Computed values

According to DD-PBE0 on HSE06 geometries, aluminum-site beryllium next to aluminum-site magnesium in 2H-aluminium nitride (charge 0, spin 1, about C1 symmetry, nucleus: Al with 4 N at 1.87 to 1.90 Å, 1.88 Å from the atom with the most spin) has a ²⁷Al nuclear quadrupole coupling constant (NQCC) of 4.73 MHz and a Voronoi spin population of the atom of -0.001 electrons.
According to DD-PBE0 on HSE06 geometries, aluminum-site yttrium next to aluminum-site zinc in α-aluminum(III) oxide (charge 0, spin 1/2, about C1 symmetry, nucleus: Al with 6 O at 1.84 to 1.98 Å, 1.87 Å from the atom with the most spin) has a ²⁷Al nuclear quadrupole coupling constant (NQCC) of -2.07 MHz and a Voronoi spin population of the atom of -0.007 electrons.